Ta$_7$GeCo$_4$ (Imma), far pair; SCAN+rVV10 (remark: doubtful: the average over energy may be far from the value at the Fermi level itself, and can even change the other way); electronic density of states near the Fermi level (within about 0.4 eV): 0.851 states/eV per atom
CsAg3Se2 (C2/m); DFT-PBEsol; formation energy: -0.43 eV per atom
ordered PtS$_{0.75}$Te$_{1.25}$ (P3m1); r2SCAN+rVV10; electronic density of states near the Fermi level (within about 0.4 eV): 0.320 states/eV per atom
WGe$_2$ (I4/mmm), Na$_{W}$ defect, 1 in 9; hybrid DFT (HSE06); electronic density of states near the Fermi level (within about 0.4 eV): 0.166 states/eV per atom
BaAs3 (P21/c), (001) surface, 8.5 Å film; DFT (r2SCAN); average nearest-neighbor distance ⟨d$_{NN}$⟩: 2.653 Å; z$_{max}$ − z$_{min}$ of the slab's atomic positions: 7.689 Å; shortest interatomic distance: 2.407 Å
Al$_5$P$_2$AsSb$_2$ (Imm2), neutral As$_{Sb}$ defect, 70-atom cell; B3PW91; computed widest gap in the density of states around E$_F$: 1.872 eV; computed HOMO-LUMO gap: 1.872 eV
Zr3VMo2Ge4 (Amm2); DFT (r2SCAN); polycrystalline transverse sound velocity: 3.474 km/s; Debye temperature (elastic): 446.7 K
(001)-oriented RuNi$_4$ surface (Immm), 6.2 Å film; DFT-PBEsol; work function Φ: 4.26 eV
(11-20)-oriented RbLiPdF$_6$ surface (P312), 7.9 Å film; r2SCAN+D3(BJ)-ATM; CBM depth below vacuum: 7.49 eV
LiGaSi (F-43m), (110) surface, 4.1 Å film; DFT (r2SCAN); ionization potential: 3.35 eV
Ti$_3$TaIn$_2$C$_2$ (P3m1); DFT-PBEsol; electronic density of states near the Fermi level (within about 0.4 eV): 0.372 states/eV per atom
tetragonal SrPdCuGe2 (#119); DFT (r2SCAN); V/N: 19.2 Å3/atom
Ta4Au, (001) film, about 11 Å thick ({110} on the underlying cubic axes), with Mo for the outermost Ta; DFT (r2SCAN); electronic density of states near the Fermi level (within about 0.2 eV): 0.803 states/eV per atom
Ag$_5$Cu (Cm); hybrid DFT (HSE06); computed energy gap: 0.00 eV
Pd$_7$B$_3$ (P6$_3$mc); DFT (r2SCAN); cell length a: 7.638 Å; unit-cell edge length c: 4.878 Å
(101)-oriented PtTe surface (P4$_2$/mmc), 13.6 Å film; hybrid DFT (HSE06); CBM depth below vacuum: 4.67 eV